Ru in P6$_{3}$/mmc, hexagonal, freestanding 0.68-nm-thick (11$\bar{2}$0)-oriented thin film, 5 atomic layers thick, top surface covered by an ordered hydrogen overlayer at 5 atoms nm⁻² by DFT (r2SCAN) (remark: magnetic here, unlike the bulk, perhaps spuriously) → height of H above the film's highest atom 1.21 Å, shortest distance from adsorbed H to Ru 1.79 Å